Task: estimate the r²SCAN result for Ba2In3Sn4 (Cmce).
Answer: In–Sn nearest-neighbor distance 2.91 angstrom and Ba–Sn nearest-neighbor distance 3.65 angstrom

Q: What does r²SCAN give for Ti8VSi2 (C2/m)?
A: The Ti–Si nearest-neighbor distance is 2.55 angstrom and the Ti–V nearest-neighbor distance is 2.61 angstrom.

Task: estimate the r²SCAN result for BaAg2Ga (P6_3/mmc).
Answer: Ag–Ga nearest-neighbor distance 2.71 angstrom and Ba–Ag nearest-neighbor distance 3.39 angstrom

Q: What does r²SCAN give for Y2SeF4 (R-3m)?
A: The Y–F nearest-neighbor distance is 2.26 angstrom and the Y–Se nearest-neighbor distance is 3.06 angstrom.

Task: estimate the r²SCAN result for Nb6MnCu (I4/mmm).
Answer: Nb–Cu nearest-neighbor distance 2.78 angstrom, Nb–Mn nearest-neighbor distance 2.78 angstrom and Nb–Nb nearest-neighbor distance 2.80 angstrom

Task: estimate the r²SCAN result for Ag7Sn (Fm-3m).
Answer: Ag–Ag nearest-neighbor distance 2.94 angstrom and Ag–Sn nearest-neighbor distance 2.94 angstrom

Task: estimate the r2SCAN+rVV10 result for Cs2NpCl4F2 (C2/m).
Answer: Np–F nearest-neighbor distance 2.09 angstrom, Np–Cl nearest-neighbor distance 2.64 angstrom and Cs–F nearest-neighbor distance 3.07 angstrom

Task: estimate the r2SCAN+rVV10 result for CsCuAs (C2/m).
Answer: Cu–As nearest-neighbor distance 2.31 angstrom and Cs–Cu nearest-neighbor distance 3.51 angstrom

Task: estimate the r²SCAN result for Y3CAs (Cmcm).
Answer: Y–C nearest-neighbor distance 2.48 angstrom and Y–As nearest-neighbor distance 2.92 angstrom

Task: estimate the r2SCAN+U result for Fe4(PO4)3(OH)3 (C2/c).
Answer: H–O nearest-neighbor distance 0.97 angstrom, P–O nearest-neighbor distance 1.52 angstrom and Fe–O nearest-neighbor distance 1.90 angstrom

Q: What does r2SCAN+rVV10 give for C16H28Cl2N4PdS2 (P-1)?
A: The H–C nearest-neighbor distance is 1.08 angstrom, the N–C nearest-neighbor distance is 1.35 angstrom, the C–S nearest-neighbor distance is 1.81 angstrom, the Pd–C nearest-neighbor distance is 2.02 angstrom and the Pd–Cl nearest-neighbor distance is 2.32 angstrom.

Q: What does r2SCAN+U give for NbV5(PO4)6 (P1)?
A: The P–O nearest-neighbor distance is 1.49 angstrom, the Nb–O nearest-neighbor distance is 1.91 angstrom and the V–O nearest-neighbor distance is 1.92 angstrom.

Task: estimate the r2SCAN+rVV10 result for C20H10N4O2 (P-1).
Answer: H–N nearest-neighbor distance 1.03 angstrom, C–H nearest-neighbor distance 1.08 angstrom, C–N nearest-neighbor distance 1.16 angstrom, C–O nearest-neighbor distance 1.24 angstrom and C–C nearest-neighbor distance 1.38 angstrom

Q: What does r2SCAN+rVV10 give for Ca2SbF (Cmce)?
A: The Ca–F nearest-neighbor distance is 2.32 angstrom and the Ca–Sb nearest-neighbor distance is 3.02 angstrom.

Task: estimate the r2SCAN+rVV10 result for Gd4SnSe3 (I4/mmm).
Answer: Gd–Se nearest-neighbor distance 2.92 angstrom and Gd–Sn nearest-neighbor distance 2.96 angstrom

Task: estimate the r²SCAN result for Sr3SbO6 (R-3).
Answer: Sb–O nearest-neighbor distance 2.00 angstrom and Sr–O nearest-neighbor distance 2.45 angstrom